According to r2SCAN+rVV10, monoclinic Sr3Pd4Bi2 (C2/m) has a mean Bader charge (Sr) of 1.38 e, a mean Bader charge (Pd) of -0.80 e and a mean Bader charge (Bi) of -0.48 e.
According to r²SCAN, RbAgSO4 (P31c) has a mean Bader charge (Rb) of 0.90 e, a mean Bader charge (Ag) of 0.72 e, a mean Bader charge (S) of 4.04 e and a mean Bader charge (O) of -1.42 e.
According to r2SCAN+rVV10, monoclinic NbNiS2 (P21/c) has a mean Bader charge (Ni) of 0.21 e, a mean Bader charge (Nb) of 1.52 e and a mean Bader charge (S) of -0.86 e.
According to r²SCAN, TmZn (Pm-3m) has a mean Bader charge (Tm) of 1.38 e and a mean Bader charge (Zn) of -1.38 e.
At the r²SCAN level, orthorhombic Pd14AgZn (Amm2) shows a mean Bader charge (Pd) of -0.05 e, a mean Bader charge (Ag) of 0.10 e and a mean Bader charge (Zn) of 0.58 e.
At the r²SCAN level, MgAu4Zn2 (I4/mmm) shows a mean Bader charge (Mg) of 1.62 e, a mean Bader charge (Au) of -0.70 e and a mean Bader charge (Zn) of 0.59 e.
At the r2SCAN+rVV10 level, orthorhombic La5Ga2Te2 (Cmce) shows a mean Bader charge (La) of 1.24 e, a mean Bader charge (Ga) of -1.66 e and a mean Bader charge (Te) of -1.43 e.
According to r²SCAN, Sr3Al2Ge4 (C2/m) has a mean Bader charge (Sr) of 1.34 e, a mean Bader charge (Al) of 1.07 e and a mean Bader charge (Ge) of -1.54 e.
At the r²SCAN level, cubic TiCr4Al (F-43m) shows a mean Bader charge (Ti) of 1.26 e, a mean Bader charge (Cr) of -0.55 e and a mean Bader charge (Al) of 0.93 e.
According to r2SCAN+U+rVV10, trigonal K2LiCoCl6 (P-3m1) has a mean Bader charge (K) of 0.88 e, a mean Bader charge (Li) of 0.90 e, a mean Bader charge (Co) of 1.19 e and a mean Bader charge (Cl) of -0.64 e.
According to r²SCAN, monoclinic CoRuSb4 (P2/m) has a mean Bader charge (Co) of -0.18 e, a mean Bader charge (Ru) of -0.40 e and a mean Bader charge (Sb) of 0.14 e.
According to r²SCAN, orthorhombic Na4SnCl6 (Cmcm) has a mean Bader charge (Na) of 0.88 e, a mean Bader charge (Sn) of 1.37 e and a mean Bader charge (Cl) of -0.82 e.